[r²SCAN+rVV10] bare Mo(110) surface, reaction Mo(cht)(CO)3 → Mo(cht)(CO)2* + CO* (Mo(cht)(CO)3 = tricarbonyl(cycloheptatriene)molybdenum) at a full inhibitor layer of trimethoxy(propyl)silane (bound by Si(nPr)(OMe)3 → SiC5H13O2* + CH2O* + ½ H2; 2.0 per nm²), less one molecule per cell,, simulation cell cross-section 1.54 nm² (remark: a spectator ligand has slipped on or left its metal; an unconfirmed saddle; the inhibitors move aside, over an unknown barrier): Bader charge of the reacting C atom at the transition state = 0.04 e
[r²SCAN+rVV10] bare Ru(0001) surface, reaction Ru(tmm)(CO)3 → Ru(tmm)(CO)2* + CO* (Ru(tmm)(CO)3 = tricarbonyl(trimethylenemethane)ruthenium) at a full inhibitor layer of trimethylamine (bound by NMe3 → C3H8N* + ½ H2; 3.2 per nm²), simulation cell cross-section 1.57 nm² (remark: other bonds change too; the inhibitors move aside, over an unknown barrier): Bader charge of the reacting C atom at the transition state = 0.59 e
[r²SCAN+rVV10] otherwise H-terminated 4H-SiC(11-20), reaction H2O(g) → OH* + H* (dissociative adsorption; OH goes to the Si atom and H to the C atom) at two bonded surface atoms (bare Si and bare C), periodic surface cell, 1.07 nm²: Bader charge of the reacting C atom at the transition state = -2.76 e, Bader charge of the reacting Si atom at the transition state = 2.96 e, Bader charge of the reacting O atom at the transition state = -1.31 e, Bader charge of the reacting H atom at the transition state = 0.57 e
[r²SCAN+rVV10] amorphous SiO2 with a methylated surface, used as a model of SiOCH, having 2.8 Si-CH3 and 1.4 OH per square nanometer, reaction [C4H6O2]H* + RuO4 → [C4H6O2]ORuO2(OH)* at a full inhibitor layer of butanoic acid (bound by nPrCOOH + OH* → C4H7O2* + H2O; 0.7 per nm²), simulation cell cross-section 1.45 nm² (remark: one patch of a glass that a learned potential made; the slab may have a lower form): Bader charge of the reacting C atom at the transition state = -0.09 e, Bader charge of the reacting H atom at the transition state = 0.44 e
[r²SCAN+rVV10] bare Cu(111), reaction pyridine → C5H4N* + H* (by C-H scission), 0.88 nm² cell: Bader charge of the reacting C atom at the transition state = 0.34 e, Bader charge of the reacting H atom at the transition state = -0.09 e